Within optB88-vdW, neutral O in an interstitial position in Pt5Zn6 (#71) (33-atom cell, Zn-rich) (remark: doubtful: it includes the strain energy of another functional's geometry) is found to have a ΔEf of -1.1 eV. Within vdW-DF-cx, the (101) surface of LaAgF4 (P4/mmm) (9.9 Å film) (remark: doubtful: it includes the strain energy of another functional's geometry) is found to have a surface formation energy of 0.5 J m⁻². Within rev-vdW-DF2, the (101) surface plane of Pt5Zn4Ga (#123) (8.4 Å film) is found to have a calculated Eg of 0.0 eV. The (10-10) surface of AlSiO3 (P-31m) (12.3 Å film) was studied in DFT-HSE06, where its calculated lowest direct band-gap energy E_dir equals 5.152 eV. Within DFT-PBEsol, Mn3FeCoPd2Ni (C2/m) is found to have a mean atomic volume of 13 Å^3/atom. Within DFT-r2SCAN, a thin (110)-oriented layer of ZrAu2Ga (about 9 Å thick, with Cu for the outermost Au) is found to have a workfunction of 4.4 eV. A neutral Ir-on-Fe antisite in TiMnFe2Ir2Al2 (P-4m2) (32-atom cell, from the pure elements) was studied in DFT-r2SCAN (remark: doubtful), where its ΔEf equals -1.4 eV. Within DFT-HSE06, Ba4Si2Te7S (Pm) is found to have a calculated Eg of 2.2 eV. Within DFT-r2SCAN, the (110) surface plane of Pd2AuSn4 (#12) (7.5 Å film) is found to have a surface formation energy of 0.7 J m⁻². Within DFT-HSE06, the (100) surface plane of Y3Co (#62) (3.4 Å film) (remark: doubtful: it includes the strain energy of another functional's geometry) is found to have a surface formation energy of 1.0 J m⁻². Within PET-OMAD-S (machine-learned potential), the neutral In vacancy in Y2IrIn (#123) (32-atom cell, from the pure elements) is found to have a ΔEf of 1.6 eV. The neutral Ni vacancy in SrMg11Ni (#12) (52-atom cell, from the pure elements) was studied in DFT (LDA) (remark: doubtful: it includes the strain energy of another functional's geometry), where its ΔEf equals 0.7 eV.